DFT results

## Mg4VO5 (No. 12)
r2SCAN+U results
average volume per atom: 9.5 Å³ per atom

## MgB10H8 (No. 15)
r²SCAN results
average volume per atom: 13.7 Å³ per atom

## SrTiF6 (I4/m)
r²SCAN results
average volume per atom: 19.4 Å³ per atom

## KBa2SrCrTiRu2O12 (No. 67)
r²SCAN results
average volume per atom: 12.2 Å³ per atom